DFT results

PBEsol predicts that F_1 on Zr(0001) has a shortest interatomic distance to Zr at the equilibrium adsorption site (lowest in energy) of 2.23 Å, an adatom height at the lowest-energy site, relative to the outermost atom of the clean surface of 1.25 Å, a Hirshfeld spin moment (absolute value) of the adsorbed atom at its global-minimum adsorption site of 0.00 μB and a hcp-hollow energy minus fcc-hollow energy of 0.135 eV.